formula & case & method & remark & result \\
\hline
reaction H$_{2}$O + [Si(O)(OH)$_{2}$(OSiH$_{3}$)]⁻ → SiH$_{3}$(OH) + [Si(O)(OH)$_{3}$]⁻ in aqueous solution & pure water as a continuum only, non-dissociated solutes at 1 mol/L & DLPNO-CCSD(T)/CBS//B3LYP-D4 plus ωB97M-V/SMD solvation & checked against only a few measurements & Gibbs free energy change for the reaction at 25 °C 8.5 kJ mol⁻¹ \\
reaction H$_{2}$O$_{2}$ + Ge(OH)$_{3}$(OGe(OH)$_{3}$) → Ge(OH)$_{3}$(OOH) + Ge(OH)$_{4}$ in aqueous solution & pure water as a continuum only, non-dissociated solutes at 1 mol/L & r2SCAN-D4/SMD//B3LYP-D4 & checked against only a few measurements & Gibbs free energy change for the reaction at 25 °C 10.6 kJ mol⁻¹ \\
the aqueous reaction H2O + GeH(SiH3)3 → H2 + Ge(OH)(SiH3)3 & undissociated molecules at 1 mol/L in pure water, no explicit solvent & LC-ωPBE-D3(BJ)/SMD//B3LYP-D4 & checked against only a few measurements & Gibbs free energy change for the reaction at 25 °C 21.8 kJ mol⁻¹ \\
reaction of SiF$_{3}$(Si(SiH$_{3}$)$_{3}$) with H$_{2}$O in water to form SiF$_{3}$(OH) and SiH(SiH$_{3}$)$_{3}$ & pure water as a continuum only, non-dissociated solutes at 1 mol/L & DLPNO-CCSD(T)/CBS//B3LYP-D4 plus ωB97M-V/SMD solvation & checked against only a few measurements & Gibbs free energy change for the reaction at 25 °C -107.5 kJ mol⁻¹ \\
the aqueous reaction HF + Ta(O)(OH)2(OTa(O)(OH)2) → Ta(O)F(OH)2 + Ta(O)(OH)3 & undissociated molecules at 1 mol/L in pure water, no explicit solvent & DLPNO-CCSD(T)/CBS//B3LYP-D4 plus ωB97M-V/SMD solvation & checked against only a few measurements; the continuum hydrates HF too weakly & Gibbs free energy change for the reaction at 25 °C -17.4 kJ mol⁻¹ \\
aqueous-phase reaction between SiF$_{2}$(NH$_{2}$)$_{2}$ and H$_{2}$O forming NH$_{3}$ and SiF$_{2}$(OH)(NH$_{2}$) & pure water as a continuum only, non-dissociated solutes at 1 mol/L & DLPNO-CCSD(T)/CBS//B3LYP-D4 plus ωB97M-V/SMD solvation & checked against only a few measurements & Gibbs free energy change for the reaction at 25 °C -38.5 kJ mol⁻¹ \\
the aqueous reaction SiF2(OSiH3)2 + H2SO4 → SiF2(OSiH3)(OS(O)2(OH)) + SiH3(OH) & undissociated molecules at 1 mol/L in pure water, no explicit solvent & ωB97M-V/C-PCM//B3LYP-D4 & checked against only a few measurements & Gibbs free energy change for the reaction at 25 °C 41.4 kJ mol⁻¹ \\
the aqueous reaction H2O2 + In(OH)2(OInF(OH)(H2O))(H2O) → InF(OH)(OOH)(H2O) + In(OH)3(H2O) & undissociated molecules at 1 mol/L in pure water, no explicit solvent & r2SCAN-D4/SMD//B3LYP-D4 & checked against only a few measurements & Gibbs free energy change for the reaction at 25 °C 50.7 kJ mol⁻¹ \\
aqueous-phase reaction between HF and GeH$_{3}$(GeH$_{3}$) forming GeH$_{3}$F and GeH$_{4}$ & pure water as a continuum only, non-dissociated solutes at 1 mol/L & ωB97M-V/C-PCM//B3LYP-D4 & checked against only a few measurements & Gibbs free energy change for the reaction at 25 °C -23.3 kJ mol⁻¹ \\
aqueous-phase reaction between SiH$_{2}$(CH$_{3}$)(SiH$_{2}$OH) and H$_{2}$O forming SiH$_{3}$(CH$_{3}$) and SiH$_{2}$(OH)$_{2}$ & pure water as a continuum only, non-dissociated solutes at 1 mol/L & PBE0-D3(BJ)/SMD//B3LYP-D4 & checked against only a few measurements & Gibbs free energy change for the reaction at 25 °C -101.0 kJ mol⁻¹ \\
aqueous-phase reaction between CH$_{3}$C(O)OOH and GeH$_{3}$(GeH$_{3}$) forming CH$_{3}$COOH and GeH$_{2}$(OH)(GeH$_{3}$) & pure water as a continuum only, non-dissociated solutes at 1 mol/L & DLPNO-CCSD(T)/CBS//B3LYP-D4 plus ωB97M-V/SMD solvation & checked against only a few measurements & Gibbs free energy change for the reaction at 25 °C -363.6 kJ mol⁻¹ \\
aqueous-phase reaction between H$_{2}$O$_{2}$ and SiH(OH)$_{2}$(SiH$_{3}$) forming H$_{2}$O and SiH(OH)$_{2}$(OSiH$_{3}$) & pure water as a continuum only, non-dissociated solutes at 1 mol/L & ωB97M-V/SMD//B3LYP-D4 & checked against only a few measurements & Gibbs free energy change for the reaction at 25 °C -549.2 kJ mol⁻¹; electronic reaction energy -567.7 kJ mol⁻¹ \\
aqueous substitution reaction between H$_{3}$PO$_{4}$ and Si(OH)$_{3}$(OHf(OH)$_{3}$) yielding Si(OH)$_{3}$(OP(O)(OH)$_{2}$) and Hf(OH)$_{4}$ & pure water as a continuum only, non-dissociated solutes at 1 mol/L & r2SCAN-D4/SMD//B3LYP-D4 & checked against only a few measurements & Gibbs free energy change for the reaction at 25 °C 21.6 kJ mol⁻¹ \\
reaction HF + B(NH$_{2}$)$_{2}$(NHB(OH)(NH$_{2}$)) → B(NH$_{2}$)$_{3}$ + BF(OH)(NH$_{2}$) in aqueous solution & pure water as a continuum only, non-dissociated solutes at 1 mol/L & r2SCAN-D4/SMD//B3LYP-D4 & ωB97M-V favors borates' fluorination far too much, to judge by measurements; the continuum hydrates HF too weakly & Gibbs free energy change for the reaction at 25 °C -63.3 kJ mol⁻¹ \\
aqueous-phase reaction between CH$_{3}$C(O)OOH and SiH(OH)$_{2}$(SiH$_{3}$) forming CH$_{3}$COOH and Si(OH)$_{3}$(SiH$_{3}$) & pure water as a continuum only, non-dissociated solutes at 1 mol/L & PBE0-D3(BJ)/SMD//B3LYP-D4 & checked against only a few measurements & Gibbs free energy change for the reaction at 25 °C -443.6 kJ mol⁻¹ \\
the aqueous reaction HF + Hf(NH2)3(NHHf(NH2)3) → HfF(NH2)3 + Hf(NH2)4 & undissociated molecules at 1 mol/L in pure water, no explicit solvent & ωB97M-V/SMD//B3LYP-D4 & checked against only a few measurements; the continuum hydrates HF too weakly & Gibbs free energy change for the reaction at 25 °C -117.2 kJ mol⁻¹; electronic reaction energy -106.4 kJ mol⁻¹ \\